Within DFT (r2SCAN), α-uranophane (CaU2Si2O10(OH)2·5H2O) is found to have a main component V_zz of the EFG tensor at Ca of -0.53 ×10²¹ V/m², an asymmetry parameter of the electric field gradient at Ca of 0.98, a magnitude of the Ca quadrupole coupling constant of 0.525 MHz and a highest Ca NQR frequency of 0.101 MHz. Sc3Ni2Ga (P4/mmm) was studied in DFT (r2SCAN), where its main component V_zz of the EFG tensor at Ni equals 0.19 ×10²¹ V/m², its asymmetry parameter of the electric field gradient at Ni equals 0.00, its magnitude of the Ni quadrupole coupling constant equals 0.758 MHz, its highest Ni NQR frequency equals 0.379 MHz, its main component V_zz of the EFG tensor at Ga equals -3.76 ×10²¹ V/m² and its asymmetry parameter of the electric field gradient at Ga equals 0.00. Within DFT (r2SCAN), Zr2CBi (R-3m) is found to have a main component V_zz of the EFG tensor at Zr of 3.42 ×10²¹ V/m², an asymmetry parameter of the electric field gradient at Zr of 0.00, a magnitude of the Zr quadrupole coupling constant of 14.5 MHz, a highest Zr NQR frequency of 4.36 MHz, a main component V_zz of the EFG tensor at C of 0.17 ×10²¹ V/m² and an asymmetry parameter of the electric field gradient at C of 0.00. C5H8BrCuF2NO2 (P21/m) was studied in r2SCAN+rVV10, where its main component V_zz of the EFG tensor at Br equals 77.3 ×10²¹ V/m², its asymmetry parameter of the electric field gradient at Br equals 0.07, its magnitude of the Br quadrupole coupling constant equals 577 MHz and its highest Br NQR frequency equals 289 MHz. Mn2GaSe4 (Fd-3m) was studied in DFT (r2SCAN), where its main component V_zz of the EFG tensor at Mn equals 1.06 ×10²¹ V/m², its asymmetry parameter of the electric field gradient at Mn equals 0.00, its magnitude of the Mn quadrupole coupling constant equals 8.45 MHz, its highest Mn NQR frequency equals 2.54 MHz, its main component V_zz of the EFG tensor at Ga equals 0.00 ×10²¹ V/m² and its main component V_zz of the EFG tensor at Se equals 17.5 ×10²¹ V/m². FeGaGe (Fddd) was studied in DFT (r2SCAN), where its main component V_zz of the EFG tensor at Fe equals -1.58 ×10²¹ V/m², its asymmetry parameter of the electric field gradient at Fe equals 0.16, its main component V_zz of the EFG tensor at Ga equals -8.65 ×10²¹ V/m², its asymmetry parameter of the electric field gradient at Ga equals 0.93, its magnitude of the Ga quadrupole coupling constant equals 35.8 MHz and its highest Ga NQR frequency equals 20.3 MHz. Within DFT (r2SCAN), strontium germanate (SrGeO3) (P212121) is found to have a main component V_zz of the EFG tensor at Sr of 5.44 ×10²¹ V/m², an asymmetry parameter of the electric field gradient at Sr of 0.62, a magnitude of the Sr quadrupole coupling constant of 40.1 MHz, a highest Sr NQR frequency of 6.48 MHz, a main component V_zz of the EFG tensor at Ge of -13.2 ×10²¹ V/m² and an asymmetry parameter of the electric field gradient at Ge of 0.87. Within DFT (r2SCAN), Li2Cu2PuSe4 (C2/m) is found to have a main component V_zz of the EFG tensor at Li of 0.15 ×10²¹ V/m², an asymmetry parameter of the electric field gradient at Li of 0.05, a magnitude of the Li quadrupole coupling constant of 0.144 MHz, a highest Li NQR frequency of 0.072 MHz, a main component V_zz of the EFG tensor at Cu of -1.12 ×10²¹ V/m² and an asymmetry parameter of the electric field gradient at Cu of 0.87. Within DFT (r2SCAN), Au3In2Bi (Cmcm) is found to have a main component V_zz of the EFG tensor at In of 4.09 ×10²¹ V/m², an asymmetry parameter of the electric field gradient at In of 0.39, a magnitude of the In quadrupole coupling constant of 76.3 MHz, a highest In NQR frequency of 12.6 MHz, a main component V_zz of the EFG tensor at Bi of -15.6 ×10²¹ V/m² and an asymmetry parameter of the electric field gradient at Bi of 0.11. Within DFT (r2SCAN), Zn2MnSe3 (Cc) is found to have a main component V_zz of the EFG tensor at Mn of 0.31 ×10²¹ V/m², an asymmetry parameter of the electric field gradient at Mn of 0.53, a magnitude of the Mn quadrupole coupling constant of 2.45 MHz and a highest Mn NQR frequency of 0.698 MHz. C34H26Co2N8O10 (P-1) was studied in r2SCAN+rVV10, where its main component V_zz of the EFG tensor at Co equals 2.74 ×10²¹ V/m², its asymmetry parameter of the electric field gradient at Co equals 0.54, its magnitude of the Co quadrupole coupling constant equals 27.8 MHz and its highest Co NQR frequency equals 5.77 MHz. Within DFT (r2SCAN), Na3Tl3SnO8 (R-3m) is found to have a main component V_zz of the EFG tensor at Na of -0.48 ×10²¹ V/m², an asymmetry parameter of the electric field gradient at Na of 0.31, a magnitude of the Na quadrupole coupling constant of 1.21 MHz, a highest Na NQR frequency of 0.617 MHz, a main component V_zz of the EFG tensor at Tl of 15.7 ×10²¹ V/m² and an asymmetry parameter of the electric field gradient at Tl of 0.17.